Calculated properties

Formula, Symmetry, Case, Method, net spin within the atom's Voronoi cell [electrons]
diamond cubic Si, Fd-3m, "Ga on Si's site next to Ga on Si's site, charge -1, spin 1/2, about D3d symmetry, nucleus: Si with 3 Si at 2.34 to 2.36 Å and 1 Ga at 2.38 Å, 2.38 Å from the atom with the most spin, mean of 6 alike", PBEsol on HSE06 geometries, 0.028